Computed values

aqueous [Fe(C5H7O2)2(H2O)2]⁺, octahedral, sextet, ligand bound by 4 carbonyl O; ligand, in any protonation state: acetylacetonate
functional: ωB97M-V/SMD//B3LYP-D4 with no outer waters
lowest Wiberg bond order from Fe to the ligand's carbonyl O: 0.30
highest Wiberg bond order from Fe to the ligand's carbonyl O: 0.36
Fe–Ow Wiberg bond index (min): 0.17
max. WBI(Fe–OH2): 0.18